DFT results

Be4CdTe5 (I-4m2, No. 119), ε_[001] = -1.6%, uniaxial / GGA-PBEsol (remark: without LO-TO splitting) / maximum zone-center phonon frequency (no LO-TO splitting): 515 cm^-1
SrMgO4 (C2, No. 5) / r²SCAN (remark: without LO-TO splitting) / maximum zone-center phonon frequency (no LO-TO splitting): 875 cm^-1
ordered TaIn0.5Al0.5 (I-4m2, No. 119) / HSE / calculated E_gap: 0.00 eV
Hf3CN2 (P-62m, No. 189), with the lattice vectors of Nb3CN2 / r²SCAN+D3(BJ)-ATM / mean density of states in a window of roughly ±0.2 eV centred on EF: 0.583 states/eV per atom
AsSeCl (C2/m), at 4 GPa / DD-PBE0 / calculated E_gap: 1.37 eV
Zn2Si (Fm-3m, No. 225), +2% biaxial strain parallel to (001), zero out-of-plane strain / LDA / lowest zone-center optical phonon frequency (negative if imaginary): 124.5 cm^-1
In6AlN7 (R3m) / GGA-PBEsol / calculated E_gap: 0.00 eV
SrAu2GeSn (Imm2) / HSE (remark: without LO-TO splitting) / maximum zone-center phonon frequency (no LO-TO splitting): 215 cm^-1
InGaZnO4 (R3m), +2% biaxial strain in the (0001) plane, other dimensions held / vdW-DF-C09 / total energy per atom referenced to zero strain: 10.52 meV/atom / mean in-plane stress σ∥ (positive = tensile): 6.644 GPa
B2 CaPd / r²SCAN / mean atomic volume: 21.6 Å^3/atom
TiNbMo4 (P-3m1, No. 164) / r²SCAN / mean density of states in a window of roughly ±0.2 eV centred on EF: 0.745 states/eV per atom
La2TeH4 (R-3m, No. 166) / r²SCAN / hole eff. mass (directional harmonic avg.): 0.730 m_e / Voigt–Reuss–Hill shear modulus: 41.93 GPa / Hill-averaged Young's modulus: 103.6 GPa / elastic stiffness coefficient c11: 136.6 GPa / elastic stiffness coefficient c12: 37.25 GPa
Ta3NbVN5 (P3m1, No. 156) / MACE-MPA-0 (machine-learned potential) / elastic stiffness coefficient c44: 57.51 GPa / isotropic Poisson ratio (VRH): 0.339 / longitudinal acoustic velocity (polycrystalline average): 6.412 km/s / speed of sound (shear waves, polycrystal): 3.164 km/s / θD from the mean sound velocity: 482.4 K
Bi2Ge2O7 (C2/m, No. 12), with the lattice vectors of Bi2Si2O7 / r²SCAN+D3(BJ)-ATM / calculated direct band gap: 2.451 eV
MgHgMo2N4 (P-3m1) / PET-OMat-S (machine-learned potential) / lowest zone-center optical phonon frequency (negative if imaginary): -26.36 cm^-1
Be3Zn2O5 (R3m, No. 160) / vdW-DF2 (remark: doubtful: it includes the strain energy of another functional's geometry) / E_form: -2.37 eV per atom
RuAsTe (P21/c) / MACE-MPA-0 (machine-learned potential) / lowest zone-center optical phonon frequency (negative if imaginary): 88.42 cm^-1
Ti2IrSi5 (C222, No. 21) / r²SCAN / mean atomic volume: 13.6 Å^3/atom
AlPS4 (I-4) / r²SCAN / E_form: -0.71 eV per atom
V3Se2 (I4/mmm, No. 139) / HSE06+D3(BJ) / E_form: -0.64 eV per atom
BaMg8As6 (R-3, No. 148) / GGA-PBEsol / bulk modulus B0: 50 GPa
Zn3GaN4 (P-43m, No. 215) / PET-OMAD-S (machine-learned potential) / mean atomic volume: 11.5 Å^3/atom
RbBa2O6At (R-3) / r²SCAN / lowest zone-center optical phonon frequency (negative if imaginary): 69.62 cm^-1 / average high-frequency dielectric constant: 3.486 / orientationally averaged refractive index in the long-wavelength limit: 1.867 / birefringence n∥ − n⊥ relative to the optic axis: 0.001
Y2RuSi (Amm2, No. 38) / rev-vdW-DF2 / calculated E_gap: 0.00 eV